DFT results

formula & symmetry & system & functional & result \\
\hline
Mg-Sc compound Mg$_{15}$Sc & P$\bar{6}$m2 & neutral V$_\text{Mg}$ center (site 5 of 5), 48-atom simulation cell & LDA & density of states within about 0.4 eV of the Fermi level 0.451 states/eV per atom \\
titanium oxide (Ti$_{6}$O) & P$\bar{3}$1c & - & PBEsol & density of states within about 0.4 eV of the Fermi level 0.836 states/eV per atom \\
Mo-Ni compound MoNi$_{7}$ & Fm$\bar{3}$m & neutral Ni$_\text{Mo}$ center, 32-atom simulation cell & r²SCAN+rVV10 & density of states within about 0.4 eV of the Fermi level 1.152 states/eV per atom; spin polarisation near the Fermi level -52.26 %; net spin moment of the cell 12.53 μB; largest spin moment on one atom 0.947 μB \\
Mg-La-Sc compound MgLa$_{5}$Sc$_{2}$ & I4mm & - & r2SCAN & density of states within about 0.4 eV of the Fermi level 1.194 states/eV per atom \\
CaC6 & P63/mmc & - & SCAN+rVV10 & density of states within about 0.4 eV of the Fermi level 0.204 states/eV per atom \\
calcium yttrium selenide (Ca$_{4}$YSe$_{5}$) & I4/mmm & neutral V$_\text{Ca}$ center (site 2 of 2), 30-atom simulation cell & LDA & density of states within about 0.4 eV of the Fermi level 0.100 states/eV per atom \\
La-Ga-Sn compound La$_{4}$Ga$_{3}$Sn & Pmm2 & neutral V$_\text{Sn}$ center, 32-atom simulation cell & r2SCAN & density of states within about 0.4 eV of the Fermi level 0.973 states/eV per atom \\
scandium aluminum silicide (ScAl$_{2}$Si) & P4/mmm & - & HSE06 & density of states within about 0.4 eV of the Fermi level 0.325 states/eV per atom \\